Relaxed structures from a DFT study of Ti on Zn's site in ZnTe (F-43m)

They can include metastable forms and reference structures, such as a clean host or a free molecule. Learned potentials proposed many of the starting structures, and made any amorphous part.

A periodic cell (Te128TiZn127, charge +1, net moment 1 μB), relaxed in DD-r2SCAN (12.7% exact exchange):
256
Lattice="-12.2229 12.2229 12.2229 12.2229 -12.2229 12.2229 12.2229 12.2229 -12.2229" pbc="T T T"
Zn 12.187 9.134 -9.134
Te 7.635 7.637 -7.637
Te 13.756 7.641 -7.641
Te 10.693 10.695 -7.629
Zn 6.108 6.107 -6.107
Zn 12.218 6.11 -6.11
Zn 9.157 9.158 -6.1
Zn 9.166 15.274 -6.104
Te 7.641 4.584 -4.584
Te 13.749 4.587 -4.587
Te 4.582 7.638 -4.582
Te 10.695 7.639 -4.582
Te 7.636 10.695 -4.582
Te 4.579 13.751 -4.581
Zn 6.124 3.054 -3.054
Zn 12.221 3.058 -3.058
Zn 18.313 3.069 -3.069
Zn 3.056 6.119 -3.051
Zn 9.168 6.11 -3.053
Zn 15.272 6.116 -3.058
Zn 6.109 9.166 -3.052
Zn 12.22 9.167 -3.051
Zn 3.053 12.221 -3.053
Zn 9.164 12.221 -3.051
Zn 6.113 15.275 -3.057
Zn 3.065 18.323 -3.065
Te 1.584 1.549 -1.549
Te 7.648 1.529 -1.529
Te 13.747 1.529 -1.529
Te 19.838 1.532 -1.532
Te 4.597 4.592 -1.531
Te 10.697 4.585 -1.528
Te 16.798 4.588 -1.529
Te 1.529 7.643 -1.527
Te 7.642 7.642 -1.528
Te 13.749 7.641 -1.527
Te 4.583 10.695 -1.527
Te 10.694 10.696 -1.527
Te 1.527 13.75 -1.527
Te 7.638 13.75 -1.527
Te 4.585 16.805 -1.528
Te 1.529 19.852 -1.527
Ti -0.001 0 0
Zn 6.135 0 0
Zn 12.222 0 0
Zn 18.31 0 0
Zn 3.106 3.099 0.037
Zn 9.175 3.058 0.003
Zn 15.27 3.058 -0.002
Zn 21.339 3.099 -0.037
Zn -0.001 6.13 0
Zn 6.123 6.121 0.007
Zn 12.222 6.113 0
Zn 18.322 6.121 -0.007
Zn 3.058 9.172 0.002
Zn 9.168 9.169 0.002
Zn -0.001 12.223 0
Zn 6.111 12.223 0
Zn 3.058 15.274 -0.002
Zn -0.001 18.316 0
Te 1.584 -1.549 1.55
Te 7.648 -1.529 1.529
Te 13.747 -1.529 1.529
Te 19.838 -1.532 1.532
Te 4.606 1.532 1.532
Te 10.698 1.529 1.529
Te 16.796 1.529 1.529
Te 22.861 1.549 1.55
Te 1.529 4.594 1.527
Te 7.647 4.588 1.529
Te 13.748 4.585 1.528
Te 19.848 4.592 1.531
Te -1.53 7.643 1.528
Te 4.585 7.641 1.528
Te 10.696 7.641 1.528
Te 1.527 10.696 1.527
Te 7.638 10.695 1.528
Te -1.529 13.75 1.527
Te 4.583 13.75 1.528
Te 1.529 16.802 1.528
Te -1.53 19.852 1.527
Zn 6.124 -3.054 3.054
Zn 12.221 -3.058 3.058
Zn 18.313 -3.069 3.069
Zn 3.106 0.037 3.099
Zn 9.175 0.002 3.059
Zn 15.27 -0.002 3.059
Zn 21.338 -0.037 3.099
Zn 0.035 3.089 3.089
Zn 6.131 3.069 3.069
Zn 12.223 3.058 3.058
Zn 18.32 3.054 3.054
Zn 3.065 6.123 3.065
Zn 9.173 6.116 3.058
Zn 15.277 6.11 3.053
Zn 0.002 9.171 3.056
Zn 6.113 9.171 3.057
Zn 12.224 9.167 3.052
Zn -3.055 12.221 3.054
Zn 3.053 12.224 3.054
Zn 9.164 12.225 3.051
Zn -0.003 15.274 3.056
Zn 6.109 15.28 3.052
Zn -3.066 18.323 3.065
Zn 3.056 18.327 3.051
Te 7.641 -4.584 4.584
Te 13.749 -4.587 4.587
Te 4.597 -1.531 4.592
Te 10.697 -1.528 4.585
Te 16.798 -1.529 4.588
Te 1.529 1.527 4.594
Te 7.646 1.529 4.588
Te 13.748 1.528 4.585
Te 19.848 1.531 4.592
Te -1.535 4.582 4.582
Te 4.586 4.586 4.586
Te 10.696 4.587 4.587
Te 16.803 4.584 4.584
Te -4.584 7.638 4.582
Te 1.526 7.64 4.584
Te 7.639 7.641 4.585
Te 13.749 7.639 4.583
Te -1.527 10.695 4.582
Te 4.579 10.694 4.581
Te 10.693 10.695 4.58
Te -4.581 13.751 4.581
Te 1.526 13.75 4.582
Te 7.636 13.751 4.582
Te -1.528 16.805 4.584
Te 4.582 16.807 4.582
Zn 6.108 -6.107 6.108
Zn 12.218 -6.11 6.11
Zn 3.056 -3.051 6.119
Zn 9.168 -3.053 6.111
Zn 15.272 -3.058 6.116
Zn -0.001 0 6.13
Zn 6.123 0.007 6.121
Zn 12.222 0 6.113
Zn 18.322 -0.007 6.121
Zn 3.064 3.065 6.123
Zn 9.173 3.058 6.116
Zn 15.277 3.053 6.111
Zn -6.109 6.107 6.108
Zn 0.004 6.113 6.113
Zn 6.114 6.115 6.116
Zn 12.227 6.11 6.11
Zn -3.05 9.165 6.107
Zn 3.054 9.17 6.113
Zn 9.166 9.172 6.104
Zn -6.1 12.216 6.102
Zn -0.001 12.223 6.11
Zn 6.099 12.23 6.102
Zn -3.055 15.276 6.113
Zn 3.049 15.281 6.107
Te 7.635 -7.637 7.637
Te 13.756 -7.641 7.641
Te 4.582 -4.582 7.638
Te 10.695 -4.582 7.639
Te 1.529 -1.528 7.643
Te 7.642 -1.529 7.642
Te 13.749 -1.528 7.641
Te -1.53 1.528 7.643
Te 4.585 1.528 7.641
Te 10.696 1.527 7.641
Te -4.583 4.582 7.638
Te 1.526 4.583 7.641
Te 7.639 4.585 7.641
Te 13.749 4.582 7.639
Te -7.637 7.637 7.637
Te -1.527 7.636 7.636
Te 4.58 7.639 7.639
Te 10.688 7.641 7.641
Te -4.576 10.694 7.635
Te 1.525 10.695 7.638
Te 7.625 10.692 7.631
Te -7.626 13.754 7.631
Te -1.526 13.751 7.638
Te 4.575 13.752 7.635
Zn 12.187 -9.134 9.134
Zn 12.257 9.134 9.134
Zn -9.117 12.186 9.124
Zn 9.116 12.26 9.124
Zn 9.157 -6.1 9.158
Zn 6.109 -3.052 9.166
Zn 12.22 -3.051 9.167
Zn 3.058 0.002 9.172
Zn 9.168 0.001 9.17
Zn 0.002 3.055 9.171
Zn 6.113 3.057 9.171
Zn 12.224 3.051 9.167
Zn -3.05 6.106 9.165
Zn 3.054 6.112 9.17
Zn 9.166 6.104 9.172
Zn -6.092 9.154 9.154
Zn 0 9.165 9.165
Zn 6.097 9.169 9.169
Zn -3.048 12.221 9.165
Zn 3.047 12.225 9.165
Te 10.693 -7.629 10.696
Te 7.636 -4.582 10.695
Te 4.583 -1.528 10.696
Te 10.694 -1.527 10.696
Te 1.527 1.527 10.696
Te 7.638 1.527 10.695
Te -1.527 4.581 10.695
Te 4.579 4.581 10.694
Te 10.693 4.579 10.695
Te -4.576 7.635 10.694
Te 1.525 7.638 10.695
Te 7.625 7.631 10.692
Te -7.617 10.691 10.691
Te -1.525 10.694 10.694
Te 4.573 10.694 10.694
Te 10.638 10.674 10.673
Zn 3.054 -3.053 12.221
Zn 9.164 -3.051 12.221
Zn -0.001 0 12.223
Zn 6.111 0 12.223
Zn -3.055 3.053 12.221
Zn 3.054 3.053 12.224
Zn 9.164 3.051 12.225
Zn -6.1 6.102 12.216
Zn -0.001 6.109 12.223
Zn 6.099 6.102 12.23
Zn -9.117 9.124 12.186
Zn -3.048 9.164 12.221
Zn 3.047 9.164 12.225
Zn 9.116 9.124 12.26
Te 4.579 -4.581 13.751
Te 1.527 -1.527 13.75
Te 7.638 -1.527 13.751
Te -1.529 1.527 13.75
Te 4.583 1.527 13.75
Te -4.581 4.581 13.751
Te 1.526 4.581 13.751
Te 7.636 4.582 13.751
Te -7.626 7.631 13.754
Te -1.526 7.638 13.751
Te 4.575 7.635 13.752
Zn 9.166 -6.104 15.274
Zn 6.113 -3.057 15.275
Zn 3.058 -0.002 15.274
Zn -0.003 3.055 15.274
Zn 6.109 3.052 15.28
Zn -3.055 6.112 15.276
Zn 3.049 6.106 15.281
Te 4.585 -1.528 16.805
Te 1.529 1.528 16.803
Te -1.528 4.584 16.805
Te 4.582 4.582 16.808
Zn 3.064 -3.065 18.323
Zn -0.001 0 18.316
Zn -3.066 3.065 18.323
Zn 3.056 3.051 18.327
Te 1.529 -1.527 19.852
Te -1.53 1.527 19.852

A periodic cell (Te128TiZn127, net moment 2 μB), relaxed in DD-r2SCAN (12.7% exact exchange):
256
Lattice="-12.2229 12.2229 12.2229 12.2229 -12.2229 12.2229 12.2229 12.2229 -12.2229" pbc="T T T"
Zn 12.224 9.137 -9.136
Zn 9.136 12.225 -9.136
Te 7.64 7.64 -7.64
Te 13.756 7.618 -7.618
Te 10.693 10.694 -7.637
Te 7.618 13.757 -7.618
Zn 6.112 6.113 -6.112
Zn 12.22 6.098 -6.098
Zn 9.166 9.167 -6.11
Zn 6.098 12.221 -6.098
Te 7.643 4.586 -4.586
Te 13.751 4.576 -4.576
Te 4.586 7.644 -4.586
Te 10.695 7.639 -4.582
Te 7.638 10.695 -4.582
Te 4.575 13.752 -4.575
Zn 6.117 3.059 -3.058
Zn 12.221 3.051 -3.051
Zn 18.333 3.056 -3.056
Zn 3.058 6.118 -3.058
Zn 9.168 6.112 -3.054
Zn 15.277 6.111 -3.054
Zn 6.112 9.169 -3.054
Zn 12.223 9.167 -3.056
Zn 3.051 12.222 -3.051
Zn 9.167 12.223 -3.056
Zn 6.11 15.278 -3.054
Zn 3.055 18.333 -3.056
Te 1.599 1.599 -1.598
Te 7.638 1.528 -1.528
Te 13.751 1.526 -1.526
Te 19.86 1.529 -1.529
Te 4.604 4.605 -1.533
Te 10.694 4.583 -1.527
Te 16.805 4.584 -1.527
Te 1.528 7.639 -1.528
Te 7.647 7.647 -1.528
Te 13.749 7.64 -1.528
Te 4.583 10.695 -1.527
Te 10.697 10.697 -1.529
Te 7.639 13.75 -1.528
Te 1.525 13.752 -1.525
Te 4.584 16.806 -1.527
Te 1.529 19.861 -1.529
Ti -0.001 0 0
Zn 6.11 0 0.001
Zn 12.222 0 0
Zn 18.334 0 0
Zn 3.086 3.087 -0.001
Zn 9.166 3.056 0
Zn 15.279 3.056 0.001
Zn -0.001 6.111 0
Zn 6.124 6.125 0.002
Zn 12.222 6.111 0
Zn 3.055 9.167 0
Zn 9.172 9.172 0.002
Zn -0.001 12.223 0
Zn 6.111 12.223 0
Zn 3.055 15.279 0.001
Zn 0 18.335 0
Te 7.638 -1.528 1.529
Te 13.752 -1.526 1.526
Te 19.86 -1.529 1.53
Te 4.585 1.529 1.53
Te 10.693 1.526 1.526
Te 16.807 1.528 1.528
Te 1.529 4.586 1.53
Te 7.64 4.584 1.528
Te 13.75 4.583 1.527
Te -1.529 7.639 1.528
Te 4.584 7.641 1.528
Te 10.696 7.64 1.528
Te 1.525 10.694 1.526
Te 7.64 10.696 1.528
Te -1.526 13.752 1.526
Te 4.583 13.751 1.527
Te 1.528 16.807 1.528
Te -1.53 19.861 1.53
Te 1.598 -1.599 1.6
Te -1.6 1.599 1.6
Zn 6.117 -3.058 3.059
Zn 12.221 -3.051 3.051
Zn 18.332 -3.056 3.056
Zn 3.086 -0.001 3.087
Zn 9.166 0 3.056
Zn 15.279 0 3.056
Zn -0.002 3.087 3.087
Zn 6.112 3.056 3.057
Zn 12.224 3.051 3.051
Zn 18.328 3.059 3.059
Zn -3.059 6.118 3.059
Zn 3.056 6.113 3.057
Zn 9.168 6.111 3.054
Zn 15.276 6.112 3.055
Zn -0.001 9.167 3.056
Zn 6.11 9.168 3.054
Zn 12.222 9.167 3.057
Zn -3.052 12.222 3.051
Zn 3.05 12.224 3.051
Zn 9.167 12.223 3.057
Zn 0 15.279 3.056
Zn 6.112 15.277 3.055
Zn -3.056 18.333 3.056
Zn 3.058 18.328 3.059
Te 7.643 -4.586 4.587
Te 13.751 -4.576 4.576
Te 4.604 -1.533 4.605
Te 10.694 -1.527 4.583
Te 16.805 -1.528 4.584
Te 1.529 1.529 4.586
Te 7.64 1.528 4.584
Te 13.75 1.527 4.583
Te -1.534 4.605 4.605
Te 4.582 4.583 4.583
Te 10.694 4.576 4.576
Te 16.802 4.586 4.587
Te -4.587 7.644 4.587
Te 1.527 7.641 4.584
Te 7.636 7.637 4.58
Te 13.75 7.639 4.583
Te -1.528 10.695 4.583
Te 4.575 10.695 4.576
Te 10.694 10.695 4.584
Te -4.577 13.752 4.576
Te 1.526 13.751 4.583
Te 7.638 13.751 4.583
Te -1.528 16.805 4.584
Te 4.586 16.802 4.587
Zn 6.112 -6.113 6.113
Zn 12.221 -6.098 6.099
Zn 3.058 -3.058 6.118
Zn 9.168 -3.055 6.113
Zn 15.277 -3.054 6.111
Zn -0.001 0 6.112
Zn 6.124 0.002 6.125
Zn 12.222 0 6.112
Zn -3.059 3.059 6.118
Zn 3.055 3.056 6.113
Zn 9.168 3.054 6.111
Zn 15.276 3.055 6.113
Zn -6.113 6.113 6.113
Zn 0.001 6.125 6.125
Zn 6.11 6.11 6.111
Zn 12.224 6.099 6.099
Zn -3.056 9.169 6.113
Zn 3.053 9.168 6.111
Zn 9.164 9.165 6.106
Zn -6.099 12.221 6.099
Zn -0.001 12.223 6.112
Zn 6.098 12.225 6.099
Zn -3.055 15.278 6.111
Zn 3.054 15.277 6.113
Te 7.64 -7.64 7.64
Te 13.756 -7.618 7.618
Te 4.586 -4.586 7.644
Te 10.695 -4.582 7.639
Te 1.528 -1.528 7.639
Te 7.646 -1.528 7.647
Te 13.749 -1.528 7.64
Te -1.529 1.528 7.639
Te 4.584 1.528 7.641
Te 10.695 1.528 7.64
Te -4.587 4.587 7.644
Te 1.527 4.584 7.641
Te 7.636 4.579 7.637
Te 13.75 4.583 7.639
Te -7.641 7.64 7.641
Te -1.529 7.647 7.647
Te 4.579 7.637 7.637
Te 10.689 7.618 7.618
Te -4.583 10.695 7.639
Te 1.527 10.696 7.64
Te 7.618 10.69 7.618
Te -1.529 13.75 7.64
Te -7.619 13.757 7.618
Te 4.582 13.751 7.639
Zn 12.224 -9.136 9.137
Zn 12.221 9.137 9.137
Zn -9.137 12.225 9.137
Zn 9.136 12.221 9.137
Zn 9.166 -6.11 9.167
Zn 6.112 -3.055 9.169
Zn 12.223 -3.056 9.168
Zn 3.055 0 9.167
Zn 9.171 0.001 9.172
Zn -0.001 3.056 9.167
Zn 6.11 3.054 9.168
Zn 12.222 3.056 9.168
Zn -3.055 6.113 9.169
Zn 3.053 6.111 9.168
Zn 9.164 6.106 9.165
Zn -6.111 9.167 9.167
Zn 0.001 9.172 9.172
Zn 6.105 9.165 9.165
Zn -3.057 12.223 9.168
Zn 3.056 12.223 9.167
Te 10.623 10.624 10.624
Te 10.693 -7.637 10.694
Te 7.638 -4.582 10.696
Te 4.582 -1.527 10.695
Te 10.696 -1.529 10.697
Te 1.525 1.526 10.694
Te 7.639 1.528 10.696
Te -1.528 4.583 10.695
Te 4.575 4.576 10.695
Te 10.694 4.584 10.695
Te -4.583 7.639 10.696
Te 1.527 7.64 10.696
Te 7.618 7.618 10.69
Te -7.638 10.694 10.694
Te -1.53 10.697 10.697
Te 4.584 10.695 10.695
Zn 9.136 -9.136 12.225
Zn 6.098 -6.098 12.221
Zn 3.05 -3.051 12.222
Zn 9.167 -3.056 12.223
Zn 0 0 12.223
Zn 6.111 0 12.223
Zn -3.051 3.051 12.222
Zn 3.05 3.051 12.224
Zn 9.167 3.056 12.223
Zn -6.099 6.099 12.221
Zn -0.001 6.112 12.223
Zn 6.098 6.099 12.225
Zn -9.137 9.137 12.225
Zn 9.136 9.137 12.222
Zn -3.057 9.167 12.224
Zn 3.056 9.167 12.223
Te 7.617 -7.618 13.757
Te 4.575 -4.576 13.752
Te 1.525 -1.526 13.752
Te 7.639 -1.528 13.75
Te -1.526 1.526 13.752
Te 4.582 1.527 13.751
Te -4.576 4.576 13.752
Te 1.526 4.583 13.751
Te 7.638 4.583 13.751
Te -7.619 7.618 13.757
Te -1.529 7.64 13.75
Te 4.582 7.639 13.751
Zn 6.11 -3.054 15.278
Zn 3.055 0 15.28
Zn 0 3.056 15.28
Zn 6.112 3.055 15.277
Zn -3.054 6.111 15.278
Zn 3.054 6.112 15.277
Te 4.583 -1.527 16.806
Te 1.528 1.528 16.807
Te -1.528 4.584 16.806
Te 4.586 4.586 16.802
Zn 3.055 -3.056 18.333
Zn 0 0 18.335
Zn -3.056 3.056 18.333
Zn 3.058 3.059 18.329
Te 1.529 -1.529 19.861
Te -1.529 1.529 19.861

A periodic cell (Te128TiZn127, charge +1, net moment 1 μB), relaxed in r2SCAN:
256
Lattice="-12.2286 12.2286 12.2286 12.2286 -12.2286 12.2286 12.2286 12.2286 -12.2286" pbc="T T T"
Zn 12.193 9.139 -9.138
Te 7.639 7.641 -7.641
Te 13.763 7.644 -7.644
Te 10.698 10.701 -7.633
Zn 6.111 6.11 -6.11
Zn 12.223 6.113 -6.113
Zn 9.162 9.162 -6.103
Zn 9.17 15.281 -6.107
Te 7.645 4.586 -4.586
Te 13.755 4.589 -4.589
Te 4.585 7.642 -4.584
Te 10.7 7.643 -4.584
Te 7.64 10.7 -4.584
Te 4.582 13.758 -4.583
Zn 6.127 3.056 -3.056
Zn 12.227 3.059 -3.059
Zn 18.323 3.07 -3.07
Zn 3.058 6.121 -3.052
Zn 9.172 6.113 -3.054
Zn 15.279 6.119 -3.06
Zn 6.112 9.17 -3.054
Zn 12.226 9.172 -3.053
Zn 3.055 12.227 -3.055
Zn 9.168 12.226 -3.053
Zn 6.115 15.282 -3.058
Zn 3.066 18.332 -3.066
Te 1.581 1.55 -1.55
Te 7.652 1.529 -1.529
Te 13.753 1.53 -1.53
Te 19.849 1.532 -1.532
Te 4.599 4.594 -1.532
Te 10.702 4.587 -1.529
Te 16.806 4.589 -1.53
Te 1.529 7.647 -1.528
Te 7.646 7.645 -1.529
Te 13.755 7.645 -1.528
Te 4.586 10.7 -1.528
Te 10.699 10.701 -1.528
Te 1.528 13.756 -1.528
Te 7.642 13.757 -1.528
Te 4.587 16.813 -1.529
Te 1.529 19.862 -1.528
Ti 0 0 0
Zn 6.137 0 0
Zn 12.228 0 0
Zn 18.32 0 0
Zn 3.105 3.098 0.034
Zn 9.179 3.06 0.002
Zn 15.277 3.06 -0.002
Zn 21.351 3.098 -0.034
Zn -0.001 6.132 0
Zn 6.126 6.123 0.007
Zn 12.228 6.116 0
Zn 18.331 6.123 -0.007
Zn 3.059 9.176 0.002
Zn 9.172 9.174 0.002
Zn -0.001 12.229 0
Zn 6.114 12.229 0
Zn 3.059 15.281 -0.002
Zn -0.001 18.325 0
Te 1.581 -1.55 1.55
Te 7.652 -1.529 1.529
Te 13.753 -1.53 1.53
Te 19.849 -1.532 1.533
Te 4.607 1.532 1.533
Te 10.703 1.53 1.53
Te 16.804 1.529 1.529
Te 22.875 1.55 1.55
Te 1.529 4.596 1.528
Te 7.65 4.589 1.53
Te 13.755 4.587 1.529
Te 19.857 4.594 1.532
Te -1.531 7.647 1.528
Te 4.587 7.645 1.529
Te 10.701 7.645 1.528
Te 1.528 10.701 1.528
Te 7.642 10.7 1.528
Te -1.529 13.756 1.528
Te 4.586 13.757 1.528
Te 1.529 16.81 1.528
Zn 6.127 -3.056 3.056
Zn 12.227 -3.059 3.059
Zn 18.323 -3.07 3.07
Zn 3.105 0.034 3.099
Zn 9.179 0.002 3.06
Zn 15.277 -0.002 3.06
Zn 21.351 -0.034 3.098
Zn 0.034 3.09 3.09
Zn 6.133 3.07 3.07
Zn 12.229 3.059 3.059
Zn 18.329 3.056 3.056
Zn 3.066 6.125 3.066
Zn 9.177 6.119 3.06
Zn 15.284 6.113 3.055
Zn 0.001 9.176 3.057
Zn 6.116 9.175 3.058
Zn 12.23 9.172 3.053
Zn -3.056 12.227 3.055
Zn 3.055 12.23 3.055
Zn 9.168 12.231 3.053
Zn -0.003 15.282 3.057
Zn 6.112 15.287 3.054
Zn -3.067 18.332 3.066
Zn 3.058 18.336 3.052
Te 7.645 -4.586 4.586
Te 13.755 -4.589 4.589
Te 4.599 -1.532 4.594
Te 10.702 -1.529 4.587
Te 16.806 -1.53 4.59
Te 1.529 1.528 4.596
Te 7.65 1.53 4.59
Te 13.755 1.529 4.587
Te 19.857 1.532 4.594
Te -1.536 4.585 4.585
Te 4.588 4.588 4.588
Te 10.701 4.589 4.589
Te 16.811 4.586 4.586
Te -4.586 7.642 4.584
Te 1.527 7.644 4.586
Te 7.643 7.644 4.587
Te 13.756 7.643 4.585
Te -1.528 10.7 4.584
Te 4.582 10.7 4.583
Te 10.698 10.7 4.582
Te -4.583 13.758 4.583
Te 1.527 13.757 4.584
Te 7.64 13.758 4.584
Te -1.528 16.813 4.586
Te 4.585 16.815 4.585
Zn 6.111 -6.111 6.111
Zn 12.223 -6.113 6.113
Zn 3.058 -3.052 6.121
Zn 9.172 -3.055 6.113
Zn 15.279 -3.06 6.119
Zn -0.001 0 6.132
Zn 6.125 0.007 6.124
Zn 12.228 0 6.116
Zn 18.331 -0.007 6.124
Zn 3.066 3.066 6.125
Zn 9.177 3.06 6.119
Zn 15.284 3.055 6.113
Zn -6.112 6.11 6.111
Zn 0.005 6.115 6.115
Zn 6.117 6.118 6.118
Zn 12.233 6.113 6.113
Zn -3.052 9.169 6.11
Zn 3.055 9.174 6.115
Zn 9.17 9.176 6.107
Zn -6.103 12.222 6.105
Zn -0.001 12.229 6.113
Zn 6.102 12.236 6.105
Zn -3.057 15.283 6.115
Zn 3.051 15.288 6.11
Te 7.639 -7.641 7.641
Te 13.763 -7.644 7.644
Te 4.585 -4.584 7.642
Te 10.7 -4.584 7.643
Te 1.529 -1.528 7.647
Te 7.646 -1.529 7.646
Te 13.755 -1.528 7.645
Te -1.531 1.528 7.647
Te 4.587 1.529 7.645
Te 10.701 1.528 7.645
Te -4.586 4.584 7.642
Te 1.527 4.586 7.644
Te 7.643 4.587 7.644
Te 13.756 4.584 7.643
Te -7.641 7.641 7.641
Te -1.528 7.64 7.64
Te 4.582 7.642 7.642
Te 10.693 7.644 7.644
Te -4.579 10.699 7.639
Te 1.526 10.7 7.641
Te 7.628 10.697 7.635
Te -7.629 13.76 7.634
Te -1.527 13.758 7.641
Te 4.578 13.759 7.639
Te 10.698 13.756 7.633
Zn 12.193 -9.139 9.139
Zn 12.263 9.139 9.139
Zn -9.124 12.194 9.13
Zn 9.122 12.263 9.13
Zn 9.162 -6.104 9.163
Zn 6.112 -3.054 9.17
Zn 12.226 -3.053 9.172
Zn 3.059 0.002 9.176
Zn 9.172 0.002 9.174
Zn 0.001 3.057 9.176
Zn 6.115 3.058 9.175
Zn 12.23 3.053 9.172
Zn -3.052 6.109 9.169
Zn 3.055 6.115 9.174
Zn 9.17 6.107 9.177
Zn -6.096 9.159 9.159
Zn 0 9.169 9.169
Zn 6.1 9.173 9.173
Zn -3.05 12.226 9.169
Zn 3.049 12.231 9.169
Te 10.698 -7.633 10.701
Te 7.64 -4.584 10.7
Te 4.586 -1.528 10.701
Te 10.699 -1.528 10.701
Te 1.528 1.528 10.701
Te 7.642 1.528 10.701
Te -1.528 4.584 10.701
Te 4.582 4.583 10.7
Te 10.698 4.582 10.7
Te -4.579 7.639 10.699
Te 1.526 7.641 10.7
Te 7.628 7.634 10.697
Te -7.622 10.696 10.696
Te -1.526 10.699 10.699
Te 4.576 10.699 10.7
Te 10.646 10.679 10.679
Zn 3.055 -3.055 12.227
Zn 9.168 -3.053 12.226
Zn -0.001 0 12.229
Zn 6.114 0 12.229
Zn -3.056 3.055 12.227
Zn 3.055 3.055 12.23
Zn 9.168 3.053 12.231
Zn -6.103 6.105 12.222
Zn -0.001 6.113 12.229
Zn 6.102 6.105 12.236
Zn -9.124 9.13 12.195
Zn -3.05 9.169 12.226
Zn 3.049 9.169 12.231
Zn 9.122 9.13 12.263
Te 4.582 -4.583 13.758
Te 1.528 -1.528 13.757
Te 7.642 -1.528 13.757
Te -1.529 1.528 13.757
Te 4.586 1.528 13.757
Te -4.583 4.583 13.758
Te 1.527 4.584 13.757
Te 7.64 4.584 13.758
Te -7.629 7.634 13.761
Te -1.527 7.641 13.758
Te 4.578 7.639 13.759
Te 10.698 7.633 13.756
Zn 9.17 -6.107 15.281
Zn 6.115 -3.058 15.283
Zn 3.059 -0.002 15.281
Zn -0.003 3.057 15.282
Zn 6.112 3.054 15.287
Zn -3.057 6.115 15.283
Zn 3.051 6.11 15.289
Te 4.587 -1.529 16.813
Te 1.529 1.528 16.81
Te -1.528 4.586 16.813
Te 4.585 4.584 16.816
Zn 3.065 -3.066 18.332
Zn -0.001 0 18.325
Zn -3.067 3.066 18.332
Zn 3.058 3.052 18.336
Te 1.529 -1.528 19.862
